- low-density a-InGaZnO₄ (ρ = 5.24 g/cm³), O atom (neighbours Zn at 1.93 Å (which has 4 O), Zn at 1.95 Å (4 O), In at 2.10 Å (5 O), Zn at 2.31 Å (4 O)), defect-free, melt-quenched sample 8, broadened by 1 eV, energy scale aligned to the experimental peak of ZnO: LAK with a full core hole on r²SCAN geometries (remark: such values missed their lab check; a learned potential made the glass) O K-edge onset energy (σ = 0.25 Mb) 531.63 eV, O K-edge XAS centroid (528–548 eV) 538.31 eV, O K-edge XAS peak position (1st of 4 peaks) 534.1 eV, E_peak (O K-edge XAS, 2nd of 4 peaks) 536.7 eV, O K-edge absorption peak energy (3rd of 4 peaks) 539.6 eV, O K-edge NEXAFS peak position (4th of 4) 542.8 eV